Calculated properties

Within DFT (r2SCAN), an O atom (bonded to 2 In and 1 Zn; to 3 In without the defect; 2.20 Å from the defect) at an O vacancy holding one H (charge +1; as H on metal; the missing O was bonded to 1 In and 3 Zn; nearest metals In at 1.8 Å, Zn at 2.1 Å, Zn at 2.2 Å, Zn at 2.2 Å and In at 3.3 Å) in amorphous indium zinc oxide with an atomic In:Zn ratio of 1:3 (remark: such values missed their lab check; a learned potential made the glass) is found to have a ¹⁷O QCC (C_Q) of 3.52 MHz and a ηQ of 0.31.
Within HSE06-D3//r2SCAN+rVV10, MeOH adsorbed on β-Si3N4(10-10) with 4.5 NH2 and 4.5 NH per nm² (coverage 0.76 per nm², intact) (remark: not checked against measurements) is found to have an adsorption energy E_ads (negative = exothermic) of -0.70 eV.
A substitutional scandium impurity at the aluminum site in corundum (Al2O3) (net spin 0 μB at charge 0 and 1 μB at charge -1) was studied in DD-r2SCAN + one-dimensional multiphonon theory with HSE06 coupling (remark: such values missed their lab check badly, and real capture can be far faster), where its direct nonradiative multiphonon electron capture cross section at room temperature, initial charge state 0 equals 1.8e-14 cm².
Within ωB97M-V/SMD//B3LYP-D4, the second transition state in the aqueous oxidation of the Si-Si bond of SiH(SiH3)F-SiH3 (a cluster model of silicon) by ClO⁻ (3 further explicit waters, etchant at 1 mol/L, multistep oxidation; at this point: Si-O forms, Si-Si breaks and O-Cl breaks) is found to have a Wiberg bond order between the central Si and the leaving Si of 0.70, an IAO charge on the central Si atom of 0.89 e and a leaving-silicon IAO charge of 0.36 e.
Within DD-PBE0 on HSE06 geometries, a substitutional rhodium impurity at the silicon site in beta-SiC (3C polytype, charge 0, spin 1/2, about C3v symmetry, nucleus: Rh with 4 C at 1.99 to 2.03 Å, part of the defect and with the most spin) is found to have a ∫(ρ↑ − ρ↓) dV over the atom's Voronoi cell of 0.290 electrons.
Randomly placed Pt atoms on Cu sites in CuAl2 (space group I4/mcm) (2.9 per 100 lattice sites, or 9% of the Cu sites) was studied in DFT (PBEsol), where its root-mean-square displacement of atoms from their ideal lattice positions equals 0.04 angstrom and its largest principal strain against the perfect crystal at equal volume, in any cell, uncertain by up to 2 points equals 0.7 %.
Within rev-vdW-DF2, a 3-atom Nb cluster on the bare, p(2×2)-reconstructed Ge(100) surface with buckled dimers (lowest form found, unreacted with the surface) (remark: the same calculation in r2SCAN+rVV10 missed its lab check; may include a change of the surface itself; an atom lies within the surface; the program warned about an electronic state; the flat form isn't level) is found to have an average binding energy per atom of the supported cluster, free-atom reference (positive = bound) of 6.39 eV.
Within optB88-vdW//rev-vdW-DF2, Al(hfac)(CH3)2 adsorbed on Rh(100) (hfac: hexafluoroacetylacetonate) (remark: the same calculation in rev-vdW-DF2 missed its lab check on binding energies) is found to have a harmonic-oscillator adsorption free energy at 10 Pa, 200 °C of -1.04 eV, a harmonic-oscillator adsorption free energy at 10 Pa, 300 °C of -0.69 eV and a harmonic-oscillator adsorption free energy at 10 Pa, 400 °C of -0.34 eV.
nitrogen at a Σ3 (110) twist grain boundary in body-centered cubic tungsten (1.17 solute atoms per nm²) was studied in RPBE (remark: the same calculation in r2SCAN missed its lab check), where its segregation energy at the most favorable segregation site, referenced to the lowest-energy bulk W site (negative means segregation is favorable) equals -1.56 eV.
Within DFT (r2SCAN), a Ga atom (bonded to 5 O at 1.84 to 2.03 Å) in non-crystalline In–Ga–Zn oxide with [In]:[Ga]:[Zn] = 1:4:1 (defect-free, quenched sample 4) (remark: such values missed their lab check; a learned potential made the glass) is found to have a ⁷¹Ga quadrupole coupling C_Q (eQV_zz/h) of -8.2 MHz and a ηQ of 0.24.
The etch step PF3(g) → F (on 1 In) + PF2 (on 1 As) (PF3 breaking its P-F bond) on clean InAs(110) surface (1.57 nm² cell) was studied in RPBE//r2SCAN+rVV10 (remark: not checked against measurements; the saddle may be that of another motion), where its intrinsic activation barrier (referenced to the adsorbed reactants) equals 0.73 eV, its ΔE‡ measured from the separated reactants equals 0.84 eV, its reverse activation energy equals 0.25 eV and its overall energy barrier (largest rise from any state to a later one) equals 0.84 eV.
The recoil ejection of Cu from the surface of initially bare Cu(111), then modified (added F: 4.6 per nm²) (kick along the outward normal to the Cu atom, which has 9 Cu-Cu and 1 Cu-F bonds to the surface and lies 1.45 Å below the highest atom, 0.66 nm² cell at 0 K) was studied in r2SCAN+rVV10 on r2SCAN geometries (remark: the same calculation in r2SCAN missed its lab check on differences between elements' cohesive energies), where its energy to remove a neutral Cu atom to infinity without relaxation equals 4.85 eV.
Within ωB97M-V//ωB97X-D3(BJ), the gas-phase reaction CoCp(CO) + Si(OOH)(OSiH3)3 → CoH(OOSi(OSiH3)3)Cp(CO) (second reactant: a molecular model of a hydroperoxide; surface modeled: silica) (remark: not checked against measurements) is found to have a ΔH‡ (298 K, singlet path, vs. separated reactants) of 63.5 kJ/mol.
Within LAK on r2SCAN geometries, a Ga atom (bonded to 4 O; 2.12 Å from the defect) at an O vacancy with one H 4.0 Å away (charge -1; as H on metal; the missing O was bonded to 1 Ga and 2 Zn; the metals nearest to the vacant site are Zn at 1.4 Å, Zn at 1.7 Å, Ga at 2.1 Å, Ga at 3.1 Å and Zn at 3.2 Å) in amorphous gallium zinc oxide with an atomic Ga:Zn ratio of 1:2 (remark: such values missed their lab check; a learned potential made the glass; metals trap two of the electrons, and in HSE06 such forms are almost never as stable as charge +1) is found to have a ⁷¹Ga quadrupole coupling C_Q (eQV_zz/h) of 35.9 MHz.
Within RPBE//rev-vdW-DF2, the reaction HCl* → Cl* + H* on Si-terminated IrSi(011) (axes b < a < c) precovered with 5.1 OH per nm² (1.57 nm² cell) (remark: any barrier to entering the layer is left out) is found to have an apparent activation energy relative to the gas-phase reactant of 0.31 eV.
the metathesis reaction WHF5 + AlH3 → WH2F4 + AlH2F in the gas phase was studied in transition-state theory with Eckart tunneling on PBE0-D3(BJ)//ωB97X-D3(BJ) (remark: not checked against measurements; in ωB97M-V at 300 °C it's limited by collisions, so only an upper bound; one step's saddle wasn't found in DFT; overstated, as the saddle lies below the reactants; the pair may be trapped as a complex), where its log10(k∞/cm³ molecule⁻¹ s⁻¹) at 100 °C equals -9.4, its log10(k∞/cm³ molecule⁻¹ s⁻¹) at 200 °C equals -9.3, its log10(k∞/cm³ molecule⁻¹ s⁻¹) at 300 °C equals -9.3 and its log10(k∞/cm³ molecule⁻¹ s⁻¹) at 400 °C equals -9.2.
Al/Cu-terminated η2-CuAl(001) (axes b < c < a) with adsorbed cyclo[CH2CH2CH2CH2CH2CH2CHCH] was studied in detailed balance with unit sticking on rev-vdW-DF2 (remark: this method missed its lab check on binding energies), where its log₁₀ of the desorption rate coefficient in s⁻¹ at 200 °C equals 3.7, its log₁₀ of the desorption rate coefficient in s⁻¹ at 300 °C equals 6.2 and its log₁₀ of the desorption rate coefficient in s⁻¹ at 400 °C equals 7.9.
Within DFT (r2SCAN), interstitial O near the interface of amorphous SiO2 on amorphous InGaZnO4 (model 2) (1.9 Å into the amorphous SiO2 from interface 2, bonded to 1 O at charge +1, bonded to 1 In + 1 Si at charge -2) (remark: one site in one model; includes a wider rearrangement of the stack; the defect moves or rebonds away from this site; not converged with the cell's size; the same calculation in HSE06 missed its lab check) is found to have a thermodynamic charge-state transition energy (0/-2) measured from the valence band top of amorphous InGaZnO4 of 0.73 eV.
Within rev-vdW-DF2, Re_5 cluster on monolayer MoS2 (lowest form found, unreacted with the surface) (remark: the same calculation in r2SCAN+rVV10 missed its lab check; the intact adatom is only metastable; rests on an intact structure that is metastable against reacting with the surface; the program warned about an electronic state) is found to have an energy cost of splitting off one atom as an isolated adatom of 3.75 eV.
Within r2SCAN+rVV10, HNMe2 adsorbed on α-cristobalite SiO2(101) with 4.9 Si-H per nm² (coverage 0.61 per nm², intact) is found to have an E_def,surf of 0.54 eV, an adsorbate deformation energy of 0.01 eV, an interaction energy of the deformed adsorbate and surface of -0.98 eV and a change in nonlocal dispersion energy on adsorption of -0.21 eV.
Within r2SCAN+rVV10, polar o-phase (Pca21) Hf0.5Zr0.5O2(001) with RuAl(110) top and bottom contacts shorted together (8 cation planes thick, ordered alloy, CsCl-type RuAl strained to fit the film, abrupt single-domain model, polarization counted from cubic fluorite, with 1/2 F added for each outermost cation at its top interface, polarized toward the top interface, at the interface that the polarization points away from) (remark: not checked against measurements) is found to have an areal density of contacts between oxygen in the film and aluminum in the electrode of 7.6 per nm², a shortest distance from a film oxygen atom to an electrode aluminum atom of 1.82 angstrom, a mean contact distance between the film's oxygen and the electrode's aluminum atoms of 1.86 angstrom, an areal density of contacts between oxygen in the film and ruthenium in the electrode of 11.4 per nm², a shortest distance from a film oxygen atom to an electrode ruthenium atom of 2.14 angstrom and a mean contact distance between the film's oxygen and the electrode's ruthenium atoms of 2.22 angstrom.
An interstitial argon atom in ZrSi2 (space group Cmcm) (Ar takes a site of Si and pushes that atom out, under 1 bar of Ar, if no compound forms) was studied in DFT (r2SCAN) (remark: not checked against measurements), where its log₁₀ ceq (dissolved Ar atoms per host atom, T = 100 °C) equals -117.4, its log₁₀ ceq (dissolved Ar atoms per host atom, T = 400 °C) equals -68.0 and its log₁₀ ceq (dissolved Ar atoms per host atom, T = 800 °C) equals -45.1.
Zn solute at the fcc Ir Σ3 (111)[1-10] STGB (coherent twin) (substituting for Ir, 3.12 solute atoms per nm²) was studied in PBEsol + Landauer transport (remark: the same calculation in r2SCAN missed its lab check on pure metals' clean boundaries; may not be converged), where its solute contribution to the specific grain boundary resistance equals 0.253 fΩ m², its Sharvin-corrected specific resistance equals 0.349 fΩ m², its mean electron reflectivity equals 40.0 % and its Landauer conductance divided by cross-sectional area equals 1.147 ×10¹⁵ S/m².
Within HSE06 on r2SCAN geometries, an H on metal at interstitial H (charge -1) in amorphous InGaZnO4 (cooled at 3 K/ps) (remark: such values missed their lab check, which had only other elements; a learned potential made the glass; most sites include a lasting rearrangement of the glass; most sites probably have a lower form) is found to have a ²H quadrupole coupling e²qQ/h (C_Q), average magnitude over 31 sites of 0.055 MHz, a magnitude of the ²H NQCC C_Q, lowest of 31 sites of 0.029 MHz, an unsigned quadrupolar coupling C_Q of the ²H nucleus, greatest value among 31 sites of 0.091 MHz, a standard deviation (1σ) of the magnitude of the ²H quadrupolar coupling constant C_Q over 31 sites of 0.017 MHz, an average of abs(C_Q) for hydrogen-2 over the 7 sites where it is bound to 1 Ga and 1 Zn of 0.069 MHz and a size of the quadrupole coupling C_Q of ²H, mean over the 3 sites where it's bonded to 1 In of 0.056 MHz.